1. amorphous InGaZnO4, O atom (neighbours Ga at 1.87 Å (which has 4 O), Zn at 1.88 Å (4 O), Zn at 1.92 Å (3 O); 2.94 Å from the defect) at an O vacancy (charge +1; the missing O was bonded to 3 In and 1 Zn; nearest metals In at 1.8 Å, Zn at 1.9 Å, In at 2.5 Å, In at 2.6 Å and Ga at 3.5 Å): LAK on r²SCAN geometries (remark: not checked against measurements; a learned potential made the glass; this form is never the stable one in HSE06) A_iso(¹⁷O) -54.0 MHz, principal ¹⁷O hyperfine coupling constant of smallest magnitude -43.9 MHz, principal ¹⁷O hyperfine coupling constant of intermediate magnitude -44.2 MHz, ¹⁷O hyperfine principal value (largest in magnitude) -73.8 MHz
2. non-crystalline Ga-Zn oxide of metal composition Ga:Zn = 1:2, O atom (neighbours Ga at 1.87 Å (which has 3 O), Zn at 1.94 Å (4 O), Zn at 1.98 Å (4 O), Zn at 2.21 Å (4 O); 3.04 Å from the defect) at an O vacancy (charge +1; the missing O was bonded to 2 Ga and 1 Zn; nearest metals Ga at 1.7 Å, Zn at 1.9 Å, Zn at 2.5 Å, Ga at 3.2 Å and Zn at 3.6 Å): LAK on r²SCAN geometries (remark: not checked against measurements; a learned potential made the glass; this form is never the stable one in HSE06) A_iso(¹⁷O) -42.8 MHz, principal ¹⁷O hyperfine coupling constant of smallest magnitude -32.6 MHz, principal ¹⁷O hyperfine coupling constant of intermediate magnitude -33.1 MHz, ¹⁷O hyperfine principal value (largest in magnitude) -62.6 MHz
3. non-crystalline Ga-Zn oxide of metal composition Ga:Zn = 1:5, O atom (neighbours Ga at 1.84 Å (which has 3 O), Zn at 1.95 Å (4 O), Zn at 1.96 Å (4 O); 2.88 Å from the defect) at an O vacancy (charge +1; the missing O was bonded to 1 Ga and 2 Zn; nearest metals Ga at 1.8 Å, Zn at 2.0 Å, Zn at 2.7 Å, Zn at 2.8 Å and Zn at 2.8 Å): HSE06 on r²SCAN geometries (remark: not checked against measurements; a learned potential made the glass; this form is never the stable one in HSE06) A_iso(¹⁷O) -40.9 MHz, principal ¹⁷O hyperfine coupling constant of smallest magnitude -26.7 MHz, principal ¹⁷O hyperfine coupling constant of intermediate magnitude -27.3 MHz, ¹⁷O hyperfine principal value (largest in magnitude) -68.5 MHz
4. amorphous mixed oxide of indium, gallium and zinc in the atomic proportions 1:3:2, O atom (neighbours Ga at 1.87 Å (which has 4 O), Zn at 1.97 Å (4 O), In at 2.08 Å (4 O), Zn at 2.37 Å (5 O); 5.29 Å from the defect) at an O vacancy holding one H (charge 0; as H on metal; the missing O was bonded to 2 Ga and 1 Zn; nearest metals Ga at 1.9 Å, Zn at 1.9 Å, Ga at 2.5 Å, Ga at 3.2 Å and In at 3.4 Å): HSE06 on r²SCAN geometries (remark: not checked against measurements; a learned potential made the glass; this form is never the stable one in HSE06) A_iso(¹⁷O) -70.8 MHz, principal ¹⁷O hyperfine coupling constant of smallest magnitude -56.3 MHz, principal ¹⁷O hyperfine coupling constant of intermediate magnitude -56.7 MHz, ¹⁷O hyperfine principal value (largest in magnitude) -99.3 MHz
5. amorphous In-Ga-Zn oxide (In:Ga:Zn = 5:1:6), O atom (neighbours Zn at 1.97 Å (which has 4 O), In at 2.15 Å (6 O), In at 2.17 Å (6 O); H at 2.26 Å; 2.26 Å from the defect) at interstitial H (charge 0; as H on metal; nearest metals Zn at 1.7 Å, In at 2.5 Å, Zn at 3.1 Å, In at 3.1 Å and In at 3.3 Å): HSE06 on r²SCAN geometries (remark: a learned potential made the glass; the structure isn't a minimum in HSE06; this form is never the stable one in HSE06) A_iso(¹⁷O) -45.0 MHz, principal ¹⁷O hyperfine coupling constant of smallest magnitude -3.0 MHz, principal ¹⁷O hyperfine coupling constant of intermediate magnitude -5.0 MHz, ¹⁷O hyperfine principal value (largest in magnitude) -126 MHz
6. amorphous In-Ga oxide (In:Ga = 1:2), O atom (neighbours Ga at 1.86 Å (which has 3 O), Ga at 1.89 Å (4 O), Ga at 2.00 Å (4 O); 2.86 Å from the defect) at an O vacancy (charge +1; the missing O was bonded to 1 In and 2 Ga; nearest metals Ga at 1.5 Å, Ga at 2.1 Å, In at 2.2 Å, Ga at 3.4 Å and Ga at 3.4 Å): r2SCAN meta-GGA (remark: not checked against measurements; a learned potential made the glass; this form is never the stable one in HSE06) A_iso(¹⁷O) -33.5 MHz, principal ¹⁷O hyperfine coupling constant of smallest magnitude -17.6 MHz, principal ¹⁷O hyperfine coupling constant of intermediate magnitude -18.3 MHz, ¹⁷O hyperfine principal value (largest in magnitude) -64.6 MHz